First-principles data

Crystal  Symmetry  observed  Theory  Enthalpy of formation [eV/atom]
CaAl2Se4  I422, tetragonal  -  r2SCAN+rVV10  -1.37
Li2Fe(SO4)2  P-3, trigonal  -  r2SCAN+U  -1.89
ThCr2Si2-type SrCo2P2  -  -  r2SCAN meta-GGA  -0.84
Ag2PdF6  P-3m1  -  r2SCAN meta-GGA  -1.40
double perovskite La2CoFeO6  P21/c, monoclinic  -  r2SCAN meta-GGA  -2.66
CsK2Ho(PO4)2  P-3m1, trigonal  -  r2SCAN meta-GGA  -2.83
Rb5Mn6F17  Immm, orthorhombic  -  r2SCAN+U  -2.99
Au2InBSe4  I222  -  r2SCAN+rVV10  -0.24
Rb2LiYF6  Fm-3m, cubic  -  r2SCAN meta-GGA  -3.60
LaPt2Si2  P4/nmm, tetragonal  -  r2SCAN meta-GGA  -1.19
cubic Rb2TiF6  Fm-3m, cubic  -  r2SCAN+U  -3.50
Mn2Cr5O12  P-1, triclinic  -  r2SCAN+U  -2.13
LuSBr  Pnma, orthorhombic  -  r2SCANh  -2.20
K2LiInF6  Fm-3m, cubic  -  HSE06 hybrid DFT  -2.88
Y2BiAs  R-3m, rhombohedral  -  r2SCAN meta-GGA  -1.44
Li13Sn5  P-3m1, trigonal  -  DFT (PBE)  -0.41
Ba6Ho3AlO12  R-3, rhombohedral  -  HSE06 hybrid DFT  -3.04
rock-salt TlBr  Fm-3m, cubic  TlBr (Pm-3m): formation enthalpy -41.4 kcal/mol (single crystal, 298 K)  r2SCAN+rVV10  -0.92
VW4S8Cl2  P-3m1, trigonal  -  r2SCAN+rVV10  -1.06
Y2Co15Ni2  C2/m, monoclinic  -  r2SCAN meta-GGA  -0.07
BaMgSi  P213, cubic  -  r2SCAN meta-GGA  -0.39
LiCu2Ga  P63/mmc, hexagonal  -  r2SCAN meta-GGA  -0.11
Pd3Cu  Fm-3m, cubic  -  DFT (PBE)  0.01
Sr2HfGeO6  I4/m, tetragonal  -  r2SCANh  -3.09
NaFe(PO4)F  C2/c, monoclinic  -  r2SCAN+U  -2.44
NaYAu2  Cmcm  -  DFT (PBE)  -0.60
Na3Sr3GaP4  P63mc, hexagonal  -  r2SCAN+rVV10  -0.96
Th6MgZnC2  Fm-3m, cubic  -  r2SCAN meta-GGA  -0.17
PaN  Fm-3m, cubic  -  r2SCAN meta-GGA  -1.78
TaVCo2Sb2  I-42d, tetragonal  -  DFT (PBE)  -0.19
KEuFe4As4  P4/mmm, tetragonal  -  r2SCAN meta-GGA  -0.50
MnRhO3  Pna21, orthorhombic  -  r2SCAN+U  -1.47